Computed values

HSE06-D3(BJ)//r²SCAN+rVV10 with a ωB97M-V cluster correction gives the reaction O-AlEt2* + N2H4 → O-AlEt(NHNH2)* + C2H6 (co-reactant's ligand exchange; following O-H* + AlEt3 → O-AlEt2* + C2H6; the grafted Al is bonded to one O and one OH of the surface) on (101) face of α-cristobalite (SiO2) bearing 4.9 single silanols (≡Si–OH) per square nanometre (1.63 nm² surface cell) (remark: r2SCAN+rVV10 missed its lab check on barriers) a reaction barrier with respect to the adsorbed initial state of 1.00 eV, an energy of the activated complex with the isolated reactants taken as zero of -0.16 eV and a back-reaction barrier from the surface-bound products of 0.69 eV.